Calculated properties

1. Li$_3$Ni$_2$O$_6$Sb in C2/m: r2SCAN+U average Bader volume per Li atom 3.0 Å^3, average Bader volume per Ni atom 8.7 Å^3, average Bader volume per Sb atom 8.7 Å^3, average Bader volume per O atom 12.9 Å^3
2. AlCoCuHf in P$\bar{3}$m1: r2SCAN average Bader volume per Hf atom 14.0 Å^3, average Bader volume per Co atom 18.1 Å^3, average Bader volume per Cu atom 17.9 Å^3, average Bader volume per Al atom 8.8 Å^3